Computed values

## a single Cr adatom on Ta(110)
r²SCAN+rVV10 results
distance to the nearest Ta atom (at its lowest site): 2.67 Å
height above the clean surface's outermost atom (at its lowest site): 2.05 Å
Bader charge (at its lowest site): 0.05 e
magnitude of its Hirshfeld spin moment (at its lowest site): 4.02 μB